At the r²SCAN level, an H atom (neighbours Zn at 1.63 Å (which has 4 O), Zn at 1.71 Å (3 O); nearest O at 2.51 and 2.55 Å) at interstitial H (charge -1; as H on metal; nearest metals Zn at 1.6 Å, Zn at 1.7 Å, In at 2.8 Å, Zn at 2.8 Å and Zn at 3.3 Å) in amorphous In-Zn-O with In:Zn = 1:2 (remark: such values missed their lab check, which had only other elements; a learned potential made the glass; usually not the lowest form at this charge) shows a ²H QCC (C_Q) of 0.044 MHz and a quadrupole asymmetry parameter η of 0.81.
According to HSE06 on r2SCAN geometries, an H atom (neighbours Zn at 1.56 Å (which has 3 O), In at 2.35 Å (6 O); nearest O at 2.66 and 2.67 Å) at interstitial H (charge -1; as H on metal; nearest metals Zn at 1.6 Å, In at 2.4 Å, Ga at 2.9 Å, In at 3.0 Å and In at 3.0 Å) in amorphous oxide with a metal composition of In:Ga:Zn = 4:1:1 (remark: such values missed their lab check, which had only other elements; a learned potential made the glass; usually not the lowest form at this charge) has a ²H QCC (C_Q) of 0.065 MHz and a quadrupole asymmetry parameter η of 0.21.
At the HSE06 on r2SCAN geometries level, an H atom (neighbours Zn at 1.61 Å (which has 3 O), Zn at 1.87 Å (4 O); nearest O at 2.69 and 2.83 Å) at an O vacancy holding one H (charge -1; as H on metal; the missing O was bonded to 2 Ga and 2 Zn; nearest metals Zn at 1.8 Å, Zn at 2.2 Å, Ga at 2.7 Å, Ga at 3.1 Å and Ga at 3.4 Å) in amorphous In-Ga-Zn oxide (In:Ga:Zn = 1:3:6) (remark: such values missed their lab check, which had only other elements; a learned potential made the glass; it may ionize in a larger cell; metals trap two of the electrons, and in HSE06 such forms are almost never as stable as charge +1) shows a ²H QCC (C_Q) of 0.072 MHz and a quadrupole asymmetry parameter η of 0.11.
According to LAK on r2SCAN geometries, an H atom (neighbours In at 1.75 Å (which has 4 O); nearest O at 2.49 and 2.77 Å) at an O vacancy with one H 2.7 Å away (charge -1; as H on metal; the missing O was bonded to 3 In; the metals nearest to the vacant site are Ga at 1.6 Å, In at 2.1 Å, In at 2.1 Å, In at 2.2 Å and In at 3.9 Å) in amorphous oxide with a metal composition of In:Ga:Zn = 10:1:1 (remark: such values missed their lab check, which had only other elements; a learned potential made the glass; it may ionize in a larger cell; metals trap two of the electrons, and in HSE06 such forms are almost never as stable as charge +1) has a ²H QCC (C_Q) of 0.059 MHz and a quadrupole asymmetry parameter η of 0.07.
At the LAK on r2SCAN geometries level, an H atom (neighbours Ga at 1.67 Å (which has 4 O), In at 2.22 Å (4 O); nearest O at 2.52 and 2.56 Å) at an O vacancy holding two H (charge +2; as one H on metal and a hydroxyl; the missing O was bonded to 2 In and 2 Ga; nearest metals Ga at 2.0 Å, In at 2.3 Å, Ga at 2.3 Å, In at 3.0 Å and In at 3.3 Å) in amorphous In-Ga oxide (In:Ga = 1:1) (remark: such values missed their lab check, which had only other elements; a learned potential made the glass) shows a ²H QCC (C_Q) of 0.064 MHz and a quadrupole asymmetry parameter η of 0.10.
According to r²SCAN, an H atom (of a hydroxyl; nearest O at 0.979 and 1.81 Å; its O has Zn at 1.94 Å (which has 4 O), In at 2.13 Å (3 O)) at interstitial H (charge -1; as a hydroxyl; nearest metals Zn at 2.6 Å, In at 2.7 Å, Ga at 2.8 Å, Zn at 2.8 Å and In at 2.8 Å) in amorphous oxide with a metal composition of In:Ga:Zn = 5:1:6 (remark: such values missed their lab check, which had only other elements; a learned potential made the glass; it may ionize in a larger cell; metals trap two of the electrons, and in HSE06 such forms are almost never as stable as charge +1) has a ²H QCC (C_Q) of 0.248 MHz and a quadrupole asymmetry parameter η of 0.09.
At the LAK on r2SCAN geometries level, an H atom (neighbours In at 1.86 Å (which has 5 O), In at 1.91 Å (4 O); nearest O at 2.37 and 2.58 Å) at an O vacancy holding one H (charge +1; as H on metal; the missing O was bonded to 3 In and 1 Ga; nearest metals In at 2.0 Å, In at 2.1 Å, Ga at 2.1 Å, In at 2.7 Å and Ga at 3.7 Å) in amorphous In-Ga-O with In:Ga = 3:1 (remark: such values missed their lab check, which had only other elements; a learned potential made the glass) shows a ²H QCC (C_Q) of 0.040 MHz and a quadrupole asymmetry parameter η of 0.77.
According to HSE06 on r2SCAN geometries, an H atom (of a hydroxyl; nearest O at 1.006 and 1.64 Å; its O has Zn at 1.97 Å (which has 4 O), Zn at 2.13 Å (4 O), In at 2.30 Å (5 O)) at interstitial H (charge -1; as a hydroxyl; nearest metals Zn at 2.3 Å, Zn at 2.3 Å, Zn at 2.5 Å, Zn at 2.5 Å and In at 2.6 Å) in amorphous In-Zn-O with In:Zn = 1:5 (remark: such values missed their lab check, which had only other elements; a learned potential made the glass; it may ionize in a larger cell; metals trap two of the electrons, and in HSE06 such forms are almost never as stable as charge +1) has a ²H QCC (C_Q) of 0.176 MHz and a quadrupole asymmetry parameter η of 0.05.